Calculated properties

Formula	Space group	Theory	Result
Sc6PdGe2	#189	DFT (r2SCAN)	nearest-neighbour Sc–Pd distance 2.73 angstrom; nearest-neighbour Sc–Ge distance 2.81 angstrom
Ni7Pt5	#12	DFT (r2SCAN)	Ni–Ni nearest-neighbor distance 2.46 angstrom; nearest-neighbour Ni–Pt distance 2.53 angstrom; Pt–Pt nearest-neighbor distance 2.65 angstrom
Ag4Au3Zn	#71	DFT (r2SCAN)	nearest-neighbour Au–Zn distance 2.78 angstrom; nearest-neighbour Ag–Au distance 2.79 angstrom
Ba2NiFe10Sn2O22	#164	r2SCAN+U	nearest-neighbour Fe–O distance 1.86 angstrom; nearest-neighbour Ni–O distance 2.05 angstrom; nearest-neighbour Sn–O distance 2.07 angstrom; nearest-neighbour Ba–O distance 2.89 angstrom
Mg2RuIn	#71	DFT (r2SCAN)	nearest-neighbour Mg–Ru distance 2.70 angstrom; nearest-neighbour Ru–In distance 2.81 angstrom
Zr6MnRu5	#71	DFT (r2SCAN)	nearest-neighbour Zr–Mn distance 2.78 angstrom; nearest-neighbour Zr–Ru distance 2.80 angstrom
La2AuGa	P4/mmm	DFT (r2SCAN)	nearest-neighbour La–Au distance 3.27 angstrom; nearest-neighbour La–Ga distance 3.27 angstrom
Ca2LaFe2GaO8	#6	r2SCAN+U	nearest-neighbour Fe–O distance 1.85 angstrom; nearest-neighbour Ga–O distance 1.93 angstrom; nearest-neighbour Ca–O distance 2.30 angstrom; nearest-neighbour La–O distance 2.42 angstrom
HfIrPt2	#123	DFT (r2SCAN)	nearest-neighbour Hf–Ir distance 2.79 angstrom; Pt–Pt nearest-neighbor distance 2.79 angstrom
Ca2In5Bi5	#12	r2SCAN+rVV10	nearest-neighbour In–Bi distance 2.95 angstrom; In–In nearest-neighbor distance 2.99 angstrom; nearest-neighbour Ca–In distance 3.24 angstrom
ThNp3S4	#65	DFT (r2SCAN)	nearest-neighbour Np–S distance 2.81 angstrom; nearest-neighbour Th–S distance 2.85 angstrom
NaAcPdO3	#71	DFT (r2SCAN)	nearest-neighbour Pd–O distance 2.04 angstrom; nearest-neighbour Na–O distance 2.33 angstrom; nearest-neighbour Ac–O distance 2.61 angstrom